[HSE] Sc4ZrN4 (I4/m), (101) surface, 11.4 Å film: computed band gap = 0.0 eV
[LAK] MgCuP (P4/nmm), (001) surface, 12.2 Å film: computed band gap = 0.7 eV
[HSE] Ni2 Sc1 Zn1 (P4/mmm, No. 123), (110) surface plane, 11.0 Å thick film: computed band gap = 0.0 eV
[HSE12s] vacancy-ordered double perovskite Cs2HfBr6, (111) surface plane, 6.2 Å thick film: computed band gap = 4.8 eV
[HSE] Ir2 Nb1 Ti1 Y1 (I-4m2, No. 119), (100) surface plane, 4.3 Å thick film: computed band gap = 0.0 eV
[DFT-LDA] Pt1 Rh1 Sc1 Zn1 (F-43m, No. 216), (110) surface plane, 6.6 Å thick film: computed band gap = 0.0 eV
[r²SCAN+D3(BJ)] H2 S2 Se1 Th2 (R-3m, No. 166), freestanding sheet, 1 monolayer: computed band gap = 3.1 eV
[HSEsol] VTlF2 (R-3m), (11-20) surface, 4.9 Å film: computed band gap = 0.0 eV
[r²SCAN+D3(BJ)] Hf1 S4 Se4 Sn3 (Cm, No. 8), freestanding sheet, 1 monolayer: computed band gap = 0.8 eV
[HSE] As1 Au1 Te1 (Pnma, No. 62), (001) surface plane, 8.6 Å thick film: computed band gap = 0.0 eV
[HISS] Hf1 S5 Se3 Sn3 (Pm, No. 6), freestanding sheet, 1 monolayer: computed band gap = 1.4 eV
[HSE12s] Ti6ZnAs2 (P-62m), (10-10) surface, 17.8 Å film: computed band gap = 0.0 eV
[r²SCAN] C4 V3 Zr1 (R-3m, No. 166), (11-20) surface plane, 4.5 Å thick film: computed band gap = 0.0 eV
[HSE] Mg5 Zn1 (P-6m2, No. 187), (11-20) surface plane, 6.3 Å thick film: computed band gap = 0.0 eV
[r²SCAN] Co1 Ge2 Ir1 (P4/mmm, No. 123): computed band gap = 0.0 eV
[HISS] Ni2 P3 V4 (Amm2, No. 38), (010) surface plane, 15.7 Å thick film: computed band gap = 0.0 eV
[vdW-DF] Al1 In2 (Fddd, No. 70), (010) surface plane, 4.8 Å thick film: computed band gap = 0.0 eV
[HSE] Al1 C2 Sb1 Zr4 (P-6m2, No. 187), (11-20) surface plane, 6.7 Å thick film: computed band gap = 0.0 eV
[HSE] As2 Co2 Nd1 (I4/mmm, No. 139): computed band gap = 0.0 eV
[DD-r²SCANH] C2 Li1 N2 Na1 (Pmc21, No. 26): computed band gap = 11.1 eV
[HSE] As1 Pd2 Te1 (P21/c, No. 14), (010) surface plane, 6.4 Å thick film: computed band gap = 0.0 eV
[HISS] Au3 Ca2 Sr1 (P4/mmm, No. 123), (110) surface plane, 5.1 Å thick film: computed band gap = 0.0 eV
[HSE] Co1 Hf1 Ni1 Zr1 (Amm2, No. 38), (110) surface plane, 5.0 Å thick film: computed band gap = 0.0 eV
[DD-RSH-CAM] Li4SiGeS6 (Cm): computed band gap = 3.1 eV